DFT results

We ran PBEsol on Pb2CdSn3S6 (C2/m) (remark: without LO-TO splitting) and found that its ω_max(Γ) is 245 1/cm.
When GaCoNiRu (F-43m, No. 216) is calculated with MACE-MPA-0 (machine-learned potential) (remark: without LO-TO splitting), the ω_max(Γ) is 200 1/cm.